Computed values

crystal & symmetry & case & theory & position of the defect's donor level below E$_{CBM}$ [eV] & energy separation between the deepest defect level and the nearest band edge [eV] & acceptor ionization energy [eV] & defect formation energy of the +1 hydrogen interstitial at the valence band edge with respect to gaseous H$_{2}$ [eV] \\
\hline
hexagonal InAlO$_{3}$ & No. 194 & H$_{i}$ defect & r2SCAN, against HSE06's band edges & 0.41 & 0.41 & 3.64 & -1.36 \\